Crystal  Space group  System  Method  Remark  Result
GaIr2Ti  I4/mmm  (100) face, 6.1 Å thick film  HSE  -  theoretical band gap Eg 0.00 eV
Co5GeMn6  Cmmm  (010) face, 12.1 Å thick film  GGA-PBEsol  -  average nearest-neighbour interatomic distance 2.404 Å; film thickness t from the outermost nuclear positions 10.22 Å; minimum nearest-neighbour distance 2.309 Å
Li2AuSn2  I41/amd  (001) surface, 4.9 Å film  r2SCAN+SOC  doubtful: it includes the strain energy of another functional's geometry  surface energy σ 0.84 J m⁻²
InMnS3Ti  Cmcm  -  LDA  not the ground state; doubtful  near-Fermi-level density of states (DOS, window half-width ≈ 0.4 eV) 0.466 states/eV per atom; degree of spin polarisation around EF -52.99 %; maximum local spin moment 3.977 μB
Al3CoSn2Y3  P-62m  -  MACE-MPA-0 (machine-learned potential)  -  lowest ω_opt(Γ) (< 0 if imaginary) 93.52 cm⁻¹
AuBaO2  R-3m  (11-20) face, 4.2 Å thick film  BEEF-vdW  doubtful: it includes the strain energy of another functional's geometry  surface energy σ 0.41 J m⁻²
Li4N6Si2Sr3  C2/m  neutral strontium vacancy (16-fold site), pure-element reservoirs, 45-atom supercell  r²SCAN  -  defect formation enthalpy ΔHf 4.08 eV
Bi2Ni4Sb2Zr3  I-42m  -  SevenNet-0 (machine-learned potential)  -  polycrystalline shear modulus in the Voigt-Reuss-Hill approximation 35.86 GPa; E_VRH 96.75 GPa; C11 176.5 GPa; C12 76.67 GPa; C13 74.90 GPa; C33 157.8 GPa
3R-copper(I) gallium oxide  -  gallium-site sodium, Na doping level: 25%  r²SCAN  -  a-axis lattice constant 3.041 Å; cell length c 16.94 Å; average distance from the dopant site to its 6 nearest neighbors 2.186 Å; relative change in volume per atom 3.813 %
Al2FeMgRh4  P4/mmm  aluminum-site zinc (site 1 of 2), 1/8 substitution  r²SCAN  -  a-axis lattice constant 4.243 Å; cell length c 6.006 Å; average distance from the dopant site to its 8 nearest neighbors 2.597 Å; relative change in volume per atom 0.052 %
K2RbSb3Sn  Cm  (010) face, 8.6 Å thick film  GGA-PBEsol  -  E_vac − E_VBM 3.36 eV
Mg6S5Se  C2/m  (010) face, 16.6 Å thick film  HSE12s  doubtful: it includes the strain energy of another functional's geometry  surface energy σ 1.03 J m⁻²
Cu4NaO12Te2Tl3  C2/m  thallium-site indium (site 2 of 2), 1/6 substitution  GGA-PBEsol  not the ground state  net spin magnetic moment per cell 6 μB; maximum local spin moment 0.545 μB
BiNa2O6Ta  R3  -  HSE  -  theoretical largest Eg near the Fermi energy 2.731 eV; theoretical HOMO-LUMO energy gap ΔEHL 2.731 eV
tetragonal LaVO4  I41/amd  Ca substituting for La, 1 in 6  r2SCAN+rVV10  -  net spin magnetic moment per cell 1 μB; maximum local spin moment 0.064 μB
Cd8S4SeTe3  P1  neutral cadmium vacancy (site 3 of 8), 32-atom host supercell  r²SCAN  doubtful: the moment doesn't fit the electron count, so bands are partly filled on this k-mesh  net spin magnetic moment per cell 0.667 μB; maximum local spin moment 0.221 μB